Simulation summary

| formula | symmetry | method | calculated band-gap energy [eV] |
|---|---|---|---|
| MnHfTe4 | P2/m | HSE06 | 0.00 |
| Ga$_{4}$HgAs$_{4}$Se | R3m | GW (G0W0@r2SCAN) | 0.99 |
| NbAmO$_{4}$ | P2/c | HSE06 | 3.36 |
| SrOHI | C2/m | HSE06 | 4.93 |
| BiCa$_{3}$N | P6$_{3}$/mmc | HSE06 | 0.93 |
| ZnCdKBr$_{5}$ | C2/c | HSE06 | 3.87 |
| NaK$_{3}$Se$_{4}$ | Immm | r2SCAN+rVV10 | 0.63 |
| HfK$_{2}$Br$_{6}$ | Fm$\bar{3}$m | HSE06 | 4.21 |
| Fe$_{2}$Lu$_{2}$O$_{7}$ | Fd$\bar{3}$m | r2SCAN+U | 0.00 |
| SnHgCu$_{2}$SeS$_{3}$ | Cm | HSE06 | 0.62 |
| FeYBaO$_{4}$ | Pnma | HSE06 | 3.63 |
| C$_{2}$H$_{3}$N$_{3}$S | P2$_{1}$/c | HSE06 | 4.54 |